NbMnGe4, (100)-cut slab, ~8 Å thick ({001} of the parent tetragonal lattice), outermost Ge replaced by Si
functional: DFT (PBE)
mean distance to the nearest neighbour: 2.553 Å
height between the outermost atoms: 6.416 Å
distance from a replaced site to the nearest atom of the rest of the film: 2.499 Å

PdSn [Pnma], (010) surface, 3.9 Å film
functional: DFT (PBEsol)
mean distance to the nearest neighbour: 2.678 Å
distance between the film's outermost nuclei: 3.066 Å
shortest distance between two atoms: 2.678 Å